First-principles data

compound	space group	theory	result
magnesium zirconium nitride (MgZr₄N₆)	C2/m	r²SCAN	volume 13 Å³ per atom
Rb2LiCu5Se6	P-4m2	r²SCAN	lowest principal plasma energy 2.16 eV; median-to-maximum ratio of the plasma frequencies along the three principal axes 1; total solar absorptance of a smooth, flat surface 63 %; visible light transmittance of a film 200 nm thick 9 %; −ε1/ε2 at 555 nm 0.00; R at 555 nm 7 %
SbSiTe₃	R3̄	r²SCAN	high-frequency dielectric constant ε∞ (r2SCAN) 15.13
K₂SiS₄	P1̄	r²SCAN	volume 30 Å³ per atom